Calculated properties

Crystal, Symmetry, Theory, Elastic constant C44 [GPa], Poisson's ratio (Hill average)
Bi₂S₃Sb₂Se₃, "R3m, rhombohedral", PET-OMat-S+D3(BJ) (machine-learned potential), 18.52, 0.285